DFT results

PBEsol ΔSCF on r2SCAN geometries run on ordered Hf0.5Zr0.5O2 (Pc), (Y(Zr)–Y(Hf)) defect complex, polar orthorhombic phase, Hf and Zr in alternate (001) planes, charge 0, atom: Y with 8 O at 2.15 to 3.03 Å, part of the defect (remark: such values missed their lab check, which had only other elements) finished: ΔE_B(Y 3d) relative to Y_Hf (q = -1) = 0.12 eV